{"compound": "Al₂Pt₅Y", "space_group": "Fmmm, #69", "method": "GGA-PBEsol", "calculated band gap [eV]": 0.0}
{"compound": "Se₁₀Ta₄W", "space_group": "Cm, #8", "system": "two-dimensional crystal, 1 layer thick", "method": "LDA", "calculated band gap [eV]": 0.0}
{"compound": "AuCa₂N(110) surface", "space_group": "Cmcm, #63", "system": "3.4 Å thick", "method": "r²SCAN", "calculated band gap [eV]": 0.8}
{"compound": "O₉PbSi₄", "space_group": "P-6c2, #188", "method": "r²SCAN", "calculated band gap [eV]": 3.7}
{"compound": "Mg2CdHgSe4", "space_group": "Cm", "system": "(010) surface, 8.6 Å film", "method": "HISS+SOC", "calculated band gap [eV]": 2.9}
{"compound": "CdMg₃S₂Se₂Te₄Zn₄", "space_group": "P1, #1", "method": "MN15", "calculated band gap [eV]": 3.5}
{"compound": "AsCuHfSi(100) surface", "space_group": "P4/nmm, #129", "system": "5.4 Å thick", "method": "HSE", "calculated band gap [eV]": 0.0}
{"compound": "BaSr2FeSn2O9", "space_group": "P-3m1", "method": "MS-PBEl", "calculated band gap [eV]": 0.0}
{"compound": "Te6As3P5", "space_group": "Pm", "method": "r2SCAN+D3(BJ)", "calculated band gap [eV]": 0.0}
{"compound": "PtSe₄Zr", "space_group": "C2/m, #12", "system": "two-dimensional crystal, 2 layers thick", "method": "HSE06+D3", "calculated band gap [eV]": 1.2}
{"compound": "N₆YZr₅(010) surface", "space_group": "C2/m, #12", "system": "9.7 Å thick", "method": "LDA", "calculated band gap [eV]": 0.0}
{"compound": "Mg3Pd4Al2", "space_group": "P-3m1", "system": "(11-20) surface, 8.7 Å film", "method": "HSE", "calculated band gap [eV]": 0.0}